When the surface step Cu(CH$_3$CH(CH$_3$)NC(CH$_2$)NCH(CH$_3$)CH$_3$)* → Cu* + CH$_3$CH(CH$_3$)NC(CH$_2$)NCH(CH$_3$)CH$_3$* on the Al/Cu-terminated η2-CuAl(001) surface (axes b < c < a) is calculated with r2SCAN+rVV10//rev-vdW-DF2 (remark: this method puts whole depositions too far uphill), the reaction energy E$_{rxn}$, non-interacting separate adsorbates is 0.12 eV.
We ran r2SCAN+rVV10 on a top Pb atom (originally bonded to 7 F) carrying 2 Me2amd (the surface has 2 F fewer; Me2amd = N,N'-dimethylacetamidinate) on (111) face of β-PbF$_2$ (A = 1.35 nm² per surface cell) and found that its q$_{Bader}$(Pb) is 1.48 e, its total Bader charge on the ligands is -1.39 e, its Δz(Pb), outward positive is 0.03 angstrom, its shortest surface bond of the Pb atom is 2.40 angstrom and its remaining surface coordination of the Pb atom, ligands excluded is 3.